Simulation summary

Task: estimate the HSE06 result for Li substituting for Ag (site 2 of 3) in Ag5Cu3 in P4/mmm (1 in 20) (remark: doubtful: it includes the strain energy of another functional's geometry).
Answer: substitution energy E_sub -0.43 eV

Q: What does LDA give for Cl(S) (site 3 of 6) in monoclinic Ge3Bi2S6 in Cm, No. 8 (1 of 18 replaced) (remark: doubtful: it includes the strain energy of another functional's geometry)?
A: The substitution energy E_sub is -0.08 eV.

Q: What does optB86b-vdW give for Se substituting for Te in PdTeI in P42/mmc (1 in 8) (remark: doubtful: it includes the strain energy of another functional's geometry)?
A: The substitution energy E_sub is 0.14 eV.

Task: estimate the mBEEF result for As substituting for Sb (site 4 of 5) in Ga3Al3PSb5 in Pmm2 (1 in 10) (remark: doubtful: it includes the strain energy of another functional's geometry).
Answer: substitution energy E_sub -0.51 eV

Q: What does PBEsol give for Sb substituting for Sn in SnSiTe3 in P-1 (1 in 6)?
A: The substitution energy E_sub is 0.54 eV.

Q: What does PBEsol give for Sn(Mg) in trigonal MgRhGa in P31m, No. 157 (1 of 9 replaced)?
A: The substitution energy E_sub is 0.09 eV.

Q: What does r²SCAN+D3(BJ)-ATM give for O(S) in tetragonal In2S2Te in I4_1md, No. 109 (1 of 12 replaced) (remark: doubtful: it includes the strain energy of another functional's geometry)?
A: The substitution energy E_sub is -1.18 eV.

Task: estimate the PBEsol result for Se(Te) (next to 2 Pb and 4 Sn) in triclinic PbSnSTe in P1, No. 1 (1 of 8 replaced).
Answer: substitution energy E_sub -0.33 eV